| Crystal | Symmetry | Functional | Result |
|---|---|---|---|
| calcium metavanadate | C2/m | r2SCAN | hole mass (at 14° from the normal to the ab plane) 4.1 m_e; hole mass (along b) 5.0 m_e; hole mass (at 14° from a) 9.6 m_e |
| Ca2CdSb2 | Pnma | r2SCAN+rVV10 | hole mass (along a) 0.15 m_e; hole mass (along c) 0.57 m_e; hole mass (along b) 0.58 m_e |
| Al₂As₃Na₃ | Cmcm | r2SCAN | hole mass (along c) 0.52 m_e; hole mass (along a) 1.6 m_e; hole mass (along b) 2.0 m_e |
| C₆H₁₄Cl₂CuN₆O₄ | P2₁/c | r2SCAN+rVV10 | hole mass (normal to the ab plane) 8.1 m_e; hole mass (along b) 16 m_e; hole mass (along a) 21 m_e |
| C22H24CdCl2N8O2S2 | P-1 | r2SCAN+rVV10 | hole mass (at 2° from a) 4.7 m_e; hole mass (at 10° from [111]) 35 m_e |
| PbCd2F6 | C2/m | r2SCAN | hole mass (along b) 1.1 m_e; hole mass (along c) 1.5 m_e |
| C₂K₂O₆Pb | R3̄m | r2SCAN | hole mass (in the ab plane) 1.8 m_e; hole mass (along c) 38 m_e |
| CoN₃RbU | P2₁/m | r2SCAN | hole mass (along b) 1.7 m_e; hole mass (at 8° from [101]) 2.8 m_e; hole mass (at 10° from [10−1]) 9.6 m_e |